Q: What does HSE06 give for RbMnFeCl5 (C2/c)?
A: The largest unsigned sphere-projected magnetic moment among manganese sites is 4.43 μB and the largest unsigned sphere-projected magnetic moment among iron sites is 3.51 μB.